A Zn atom (bonded to 4 O; to 5 O without the defect; 2.81 Å from the defect) at interstitial H (charge -1; as H on metal; nearest metals Zn at 1.8 Å, In at 1.9 Å, In at 2.3 Å, Zn at 2.8 Å and Zn at 3.2 Å) in amorphous In-Zn oxide (In:Zn = 1:2) was studied in HSE06 on r2SCAN geometries (remark: such values missed their lab check; a learned potential made the glass; usually not the lowest form at this charge; includes a lasting rearrangement of the glass), where its QCC C_Q for Zn-67 equals -19.4 MHz.

Within HSE06 on r2SCAN geometries, a Zn atom (bonded to 4 O at 1.89 to 2.03 Å) in amorphous Ga-Zn oxide (Ga:Zn = 1:2) (defect-free, quenched sample 6) (remark: such values missed their lab check; a learned potential made the glass) is found to have a QCC C_Q for Zn-67 of 18.9 MHz.

Within LAK on r2SCAN geometries, a Zn atom (bonded to 4 O; 2.04 Å from the defect) at an O vacancy (charge +2; the missing O was bonded to 4 Zn; nearest metals Zn at 1.9 Å, Zn at 2.0 Å, Zn at 2.2 Å, Zn at 2.5 Å and Zn at 3.4 Å) in non-crystalline In–Ga–Zn oxide with [In]:[Ga]:[Zn] = 1:1:4 (remark: such values missed their lab check; a learned potential made the glass; includes a lasting rearrangement of the glass) is found to have a QCC C_Q for Zn-67 of 29.9 MHz.

A Zn atom (bonded to 4 O; 3.31 Å from the defect) at an O vacancy holding one H (charge -1; as H on metal; the missing O was bonded to 1 In and 3 Zn; nearest metals Zn at 1.9 Å, Zn at 2.0 Å, Zn at 2.1 Å, In at 2.6 Å and Zn at 3.1 Å) in amorphous In-Zn oxide (In:Zn = 1:5) was studied in HSE06 on r2SCAN geometries (remark: such values missed their lab check; a learned potential made the glass; metals trap two of the electrons, and in HSE06 such forms are almost never as stable as charge +1), where its QCC C_Q for Zn-67 equals 9.0 MHz.

Within LAK on r2SCAN geometries, a Zn atom (bonded to 4 O; 3.55 Å from the defect) at an O vacancy with one H 4.3 Å away (charge -1; as H on metal; the missing O was bonded to 2 In and 2 Zn; the metals nearest to the vacant site are In at 1.7 Å, Zn at 1.9 Å, Zn at 2.0 Å, Zn at 2.6 Å and Zn at 3.3 Å) in non-crystalline In–Ga–Zn oxide with [In]:[Ga]:[Zn] = 1:1:2 (remark: such values missed their lab check; a learned potential made the glass; it may ionize in a larger cell; metals trap two of the electrons, and in HSE06 such forms are almost never as stable as charge +1; includes a lasting rearrangement of the glass) is found to have a QCC C_Q for Zn-67 of 12.8 MHz.

A Zn atom (bonded to 4 O; 3.40 Å from the defect) at an O vacancy (charge +2; the missing O was bonded to 2 Ga and 1 Zn; nearest metals Zn at 1.8 Å, Ga at 2.0 Å, Ga at 2.4 Å, Ga at 3.0 Å and Zn at 3.2 Å) in amorphous Ga-Zn-O with Ga:Zn = 1:1 was studied in LAK on r2SCAN geometries (remark: such values missed their lab check; a learned potential made the glass), where its QCC C_Q for Zn-67 equals 23.2 MHz.

A Zn atom (bonded to 4 O; 3.67 Å from the defect) at interstitial H (charge -1; as a hydroxyl; nearest metals Ga at 2.4 Å, Ga at 2.5 Å, In at 3.1 Å, Ga at 3.3 Å and Ga at 3.3 Å) in non-crystalline In–Ga–Zn oxide with [In]:[Ga]:[Zn] = 1:2:1 was studied in r2SCAN (remark: such values missed their lab check; a learned potential made the glass; metals trap two of the electrons, and in HSE06 such forms are almost never as stable as charge +1; includes a lasting rearrangement of the glass), where its QCC C_Q for Zn-67 equals 22.7 MHz and its asymmetry parameter of the nuclear quadrupole interaction equals 0.39.

Within r2SCAN, a Zn atom (bonded to 4 O; 2.68 Å from the defect) at interstitial H (charge -1; as a hydroxyl; nearest metals Zn at 2.4 Å, Ga at 2.4 Å, Zn at 2.5 Å, Zn at 2.7 Å and Zn at 2.7 Å) in amorphous Ga-Zn-O with Ga:Zn = 1:5 (remark: such values missed their lab check; a learned potential made the glass; metals trap two of the electrons, and in HSE06 such forms are almost never as stable as charge +1; includes a lasting rearrangement of the glass) is found to have a QCC C_Q for Zn-67 of 43.6 MHz and an asymmetry parameter of the nuclear quadrupole interaction of 0.08.